## tetragonal Cr4BiLiO8 [I-4m2, tetragonal], under uniaxial strain of +2.4% in the [100] direction
SevenNet-l3i5 (machine-learned potential) results
remark: doubtful
energy relative to the unstrained cell: 1.849 meV/atom
uniaxial stress, positive in tension: 2.075 GPa

## SnS, sheet, +0.75% biaxial strain in its plane
PET-OMat-S (machine-learned potential) results
energy relative to the unstrained cell: 0.682 meV/atom
mean in-plane stress, positive in tension: 0.325 N/m